| formula | space group | case | theory | remark | result |
|---|---|---|---|---|---|
| CrScS3 | R-3 | hafnium-on-scandium substitution, 1 in 6 | DFT-PBEsol | doubtful: the moment doesn't fit the electron count, so bands are partly filled on this k-mesh | total magnetization of the cell 17.91 μ_B; max. atomic spin moment m_s 2.688 μ_B |
| CuNi3 | C2/m | palladium-on-nickel substitution (next to 4 Cu and 8 Ni), 1 in 27 | PET-OMat-S (machine-learned potential) | - | substitution energy E_sub 0.08 eV |
| Sn2GaNb5 | C2/c | (100) facet, 10.6 Å film | BEEF-vdW | - | WF 4.47 eV |
| zeta-V4C3 | - | (10-11) facet, 10.0 Å film | DFT-PBEsol | - | DOS within ~0.2 eV of E_F 0.574 states/eV per atom |